nonpolar o-phase (Pbcn) HfO2 (100) film with 2 layers of metal ions and vacuum on both sides, indexed on a 4.9 × 5.7 × 5.2 Å cell, bare / HSE06 on r2SCAN+rVV10 geometries (remark: not checked against measurements; the film left that phase as it relaxed, and what it became depends on the search) / slab energy in excess of the bulk crystal divided by the total area of both surfaces: 1.244 J/m² / energy with respect to the bulk monoclinic (P21/c) phase: 1218.6 meV per cation / magnitude of the vacuum-level offset between the two faces: 0.00 eV
free-standing Hf0.5Zr0.5O2 slab (parent phase: tetragonal P42/nmc, orientation: (100), cation layers: 3), indexed on a 3.6 × 3.6 × 5.2 Å cell, Hf and Zr in alternate planes, bare / PBEsol on r2SCAN+rVV10 geometries (remark: not checked against measurements; the film left that phase as it relaxed, and what it became depends on the search) / slab energy in excess of the bulk crystal divided by the total area of both surfaces: 1.404 J/m² / energy with respect to the bulk monoclinic (P21/c) phase: 1190.0 meV per cation / magnitude of the vacuum-level offset between the two faces: 0.09 eV
a free-standing (001) film of 6 cation layers cut from polar orthorhombic (Pca21) ZrO2, polar axis c, with 4 H2O taken up on each face per 27 Å² cell, faces named by its polarization as cut / LDA on r2SCAN+rVV10 geometries (remark: not checked against measurements; the film left that phase as it relaxed, and what it became depends on the search) / surface excess energy per unit area relative to the parent crystal and gaseous H2O at 0 K, averaged over both sides: -1.818 J/m² / E − E_ref (ref.: bulk monoclinic P21/c with isolated H2O at 0 K): -464.7 meV per cation